DFT results

We ran ωB97X-V on the pre-reactive complex of WOF4 and BH3 in their gas-phase addition to form WH(BH2O)F4 (singlet state) and found that its B-H bond length (bond that breaks during the reaction) is 1.41 Å, its Mayer bond order for the boron–hydrogen bond that undergoes cleavage in the reaction is 0.43, its r_W–H (bond formed during the reaction) is 1.85 Å, its MBO(W–H) for the bond formed during the reaction is 0.52, its r_B–O (bond formed during the reaction) is 3.89 Å and its MBO(B–O) for the bond formed during the reaction is 0.00.
We ran ωB97X-D3(BJ) on the reactant complex of the gas-phase addition Ta((CH3)3CN)(N(CH3)2)3 + BH3 → TaH(BH2NC(CH3)3)(N(CH3)2)3 (singlet) and found that its B-H bond length (bond that breaks during the reaction) is 1.26 Å, its Mayer bond order for the boron–hydrogen bond that undergoes cleavage in the reaction is 0.74, its r_Ta–H (bond formed during the reaction) is 2.15 Å, its MBO(Ta–H) for the bond formed during the reaction is 0.19, its r_B–N (bond formed during the reaction) is 3.67 Å and its MBO(B–N) for the bond formed during the reaction is 0.00.
When gaseous BH2(OtBu) (name: (tert-butoxy)borane) is calculated with ωB97X-D3(BJ), the B–H distance (center to ligand) is 1.201 Å, the interatomic distance d(B-O) is 1.343 Å, the H–B–H angle is 121 °, the smallest angle between B–H and B–O bonds at the same B atom is 116 ° and the largest ∠H–B–O is 122 °.
When the gas-phase addition VOCl3 + BH3 → VH(BH2O)Cl3 is calculated with ωB97X-D3(BJ), the r(B···H) in the product (cleaved bond) is 3.84 Å, the Mayer bond index for the cleaved B-H bond in the product is 0.00, the V–H internuclear separation for the product's new bond is 1.54 Å, the Mayer bond order of the product's new vanadium–hydrogen bond is 0.87, the B–O internuclear separation for the product's new bond is 1.36 Å and the Mayer bond order of the product's new boron–oxygen bond is 1.10.
When RuOF4 + BH3 → RuH(BH2O)F4 (addition, gas phase) is calculated with ωB97X-V (remark: spin-contaminated; a species has a lower, rearranged form), the r(B···H) in the product (cleaved bond) is 5.19 Å, the Mayer bond index for the cleaved B-H bond in the product is 0.00, the Ru–H internuclear separation for the product's new bond is 1.55 Å, the Mayer bond order of the product's new ruthenium–hydrogen bond is 0.93, the B–O internuclear separation for the product's new bond is 1.28 Å and the Mayer bond order of the product's new boron–oxygen bond is 1.63.
When gaseous BHMe⁺ (singlet, cation of: hydrido(methyl)boron) is calculated with ωB97X-D3(BJ), the B–H distance (center to ligand) is 1.176 Å, the interatomic distance d(B-C) is 1.461 Å and the angle C-B-H is 180 °.
When gaseous BH2I (name: iodoborane) is calculated with ωB97X-D3(BJ), the B–H distance (center to ligand) is 1.187 Å, the interatomic distance d(B-I) is 2.098 Å, the H–B–H angle is 124 ° and the angle H-B-I is 118 °.
We ran ωB97X-D3(BJ) on the transition state of the gas-phase addition Ta((CH3)3CN)(N(CH3)2)3 + BH3 → TaH(BH2NC(CH3)3)(N(CH3)2)3 (2-step reaction in the singlet state, step 2) and found that its B-H bond length (bond that breaks during the reaction) is 1.95 Å, its Mayer bond order for the boron–hydrogen bond that undergoes cleavage in the reaction is 0.18, its r_Ta–H (bond formed during the reaction) is 1.81 Å, its MBO(Ta–H) for the bond formed during the reaction is 0.79, its r_B–N (bond formed during the reaction) is 1.41 Å and its MBO(B–N) for the bond formed during the reaction is 1.21.
When the gas-phase ligand exchange BBr3 + Si2H6 → BHBr2 + SiH3SiH2Br is calculated with ωB97X-D3(BJ), the B-H distance (new bond, first product) is 1.19 Å, the first-product Mayer bond order for the newly created B–H bond is 0.99, the charge on B in the first product from Hirshfeld population analysis is 0.12 e, the d(Si–Br) of the new bond in the second product is 2.23 Å, the Si–Br Mayer bond order in the second product (new bond) is 1.11 and the Si Hirshfeld charge (reaction site, product 2) is 0.22 e.
When gaseous BHCl⁻ (singlet, anion of: chlorohydridoboron) is calculated with ωB97X-D3(BJ), the interatomic distance d(B-H) is 1.240 Å, the interatomic distance d(B-Cl) is 1.916 Å and the angle Cl-B-H is 99 °.
When gaseous BHMe2⁺ (doublet, cation of: dimethylborane) is calculated with ωB97X-D3(BJ), the B–H distance (center to ligand) is 1.242 Å, the distance from the B centre to the nearest ligand C atom is 1.500 Å, the maximum centre-to-ligand B–C distance is 1.645 Å, the C–B–C angle is 137 °, the smallest angle between B–C and B–H bonds at the same B atom is 88 ° and the largest ∠C–B–H is 135 °.
When gaseous BH2(CO)⁻ (singlet, anion of: carbonyldihydridoboron) is calculated with ωB97X-D3(BJ), the B–H distance (center to ligand) is 1.208 Å, the interatomic distance d(B-C) is 1.428 Å, the angle C-B-H is 118 ° and the H–B–H angle is 123 °.